Calculated properties

HSE06+SOC predicts that holes in Mg₂HfO₄ (C2/m) has a Seebeck coefficient at 600 K (doping 1e+18 per cm³) of 680 μV/K, a Seebeck coefficient at 600 K (doping 1e+19 per cm³) of 482 μV/K, a Seebeck coefficient at 600 K (doping 1e+20 per cm³) of 293 μV/K and a Seebeck coefficient at 600 K (doping 1e+21 per cm³) of 155 μV/K.